Calculated properties

We ran transition-state theory on ωB97M(2)//PBE0-D3(BJ) on the gas-phase reaction Ti(C5Me5)(OMe)3 + NH3 → Ti(NH2)(OMe)3 + C5Me5H (remark: not checked against measurements; the barrier from the reactants' complex may be much higher) and found that its log10 of the pseudo-first-order rate coefficient (s⁻¹) at 200 °C under 100 Pa of the co-reactant is -16.6, its log10 of the pseudo-first-order rate coefficient (s⁻¹) at 300 °C under 100 Pa of the co-reactant is -13.2 and its log10 of the pseudo-first-order rate coefficient (s⁻¹) at 400 °C under 100 Pa of the co-reactant is -10.9.
When the gas-phase reaction SiH2Me2 + H2O → SiH2Me(OH) + CH4 is calculated with transition-state theory on CCSD(T)//PBE0-D3(BJ) (remark: not checked against measurements; the barrier from the reactants' complex may be much higher), the log10 of the pseudo-first-order rate coefficient (s⁻¹) at 200 °C under 100 Pa of the co-reactant is -19.0, the log10 of the pseudo-first-order rate coefficient (s⁻¹) at 300 °C under 100 Pa of the co-reactant is -15.2 and the log10 of the pseudo-first-order rate coefficient (s⁻¹) at 400 °C under 100 Pa of the co-reactant is -12.5.
When the gas-phase reaction AlMe2Cl + NH3 → AlMeCl(NH2) + CH4 is calculated with transition-state theory on PBE0-D3(BJ) (remark: not checked against measurements; the barrier from the reactants' complex may be much higher), the log10 of the pseudo-first-order rate coefficient (s⁻¹) at 200 °C under 100 Pa of the co-reactant is 1.6, the log10 of the pseudo-first-order rate coefficient (s⁻¹) at 300 °C under 100 Pa of the co-reactant is 1.8 and the log10 of the pseudo-first-order rate coefficient (s⁻¹) at 400 °C under 100 Pa of the co-reactant is 1.9.
When the gas-phase reaction Ga(dmap)3 + H2O → Ga(OH)(dmap)2 + Hdmap (dmap: 1-dimethylamino-2-propoxo) is calculated with transition-state theory on PBE0-D3(BJ) (remark: not checked against measurements; the barrier from the reactants' complex may be much higher), the log10 of the pseudo-first-order rate coefficient (s⁻¹) at 200 °C under 100 Pa of the co-reactant is -0.5, the log10 of the pseudo-first-order rate coefficient (s⁻¹) at 300 °C under 100 Pa of the co-reactant is -0.1 and the log10 of the pseudo-first-order rate coefficient (s⁻¹) at 400 °C under 100 Pa of the co-reactant is 0.1.